{"compound": "In2GaPAs2", "space_group": "Cm", "method": "PBEsol", "lowest optical phonon at the zone centre (negative if imaginary) [cm⁻¹]": 56.17}
{"compound": "Al2SeS", "system": "atomically thin sheet, fixed Ga2SeS cell", "method": "PBE", "remark": "doubtful", "ionization energy [eV]": 5.86}